{"compound": "TlLu4N3", "space_group": "P63/mmc", "method": "r²SCAN", "density [g/cm³]": 12.10, "energy above competing phases [meV/atom]": -2, "cohesive energy [eV/atom]": 5.86, "states at Fermi level [per eV per atom]": 0.19}
{"compound": "CaHI", "space_group": "P4/nmm", "method": "r2SCAN+rVV10", "density [g/cm³]": 3.97, "energy above competing phases [meV/atom]": -33, "cohesive energy [eV/atom]": 3.31, "experiment": "density = 3.65 g/cm³ (PbClF type, 298 K)"}
{"compound": "Cu2SnTe3", "space_group": "Imm2", "method": "r2SCAN+rVV10", "density [g/cm³]": 6.16, "energy above competing phases [meV/atom]": 18, "cohesive energy [eV/atom]": 3.36, "states at Fermi level [per eV per atom]": 0.07, "experiment": "Cu2SnTe3 (phase not stated): density = 6.23 g/cm³ (directly measured, not X-ray)"}
{"compound": "Be2CdTe3", "space_group": "Cmc2_1", "method": "r²SCAN", "density [g/cm³]": 5.43, "cohesive energy [eV/atom]": 3.06}
{"compound": "rock-salt NY", "space_group": "Fm-3m", "method": "r²SCAN", "density [g/cm³]": 5.83, "energy above competing phases [meV/atom]": -334, "cohesive energy [eV/atom]": 6.41, "experiment": "density = 5.87 g/cm³ (cubic), cohesive energy = 1197 kJ/mol (heats of formation)"}
{"compound": "Ba2O4Ta", "space_group": "I4/mmm", "method": "r²SCAN", "density [g/cm³]": 7.69, "energy above competing phases [meV/atom]": 36, "cohesive energy [eV/atom]": 6.37, "states at Fermi level [per eV per atom]": 0.29}
{"compound": "Cu2SiTe3", "space_group": "Imm2", "method": "r2SCAN+rVV10", "density [g/cm³]": 5.81, "energy above competing phases [meV/atom]": 24, "cohesive energy [eV/atom]": 3.52, "states at Fermi level [per eV per atom]": 0.12, "experiment": "Cu2SiTe3 (cubic or tetragonal): density = 5.47 g/cm³ (300 K)"}
{"compound": "N6YZr5", "space_group": "P-3m1", "method": "r²SCAN", "density [g/cm³]": 7.02, "energy above competing phases [meV/atom]": 15, "cohesive energy [eV/atom]": 7.05, "states at Fermi level [per eV per atom]": 0.28}